- C (Fd-3m), Na on C's site, charge -2, spin 1/2, about C3v symmetry, nucleus: Na with 12 C at 1.86 to 2.57 Å, part of the defect, 1.86 Å from the atom with the most spin: DFT-HSE06 (remark: the isotropic part lacks core polarization) smallest-magnitude principal value of the ²³Na hyperfine tensor -49.5 MHz, ²³Na HFC principal value A_i (middle in magnitude) -49.5 MHz, A(²³Na) principal component of largest magnitude 65.0 MHz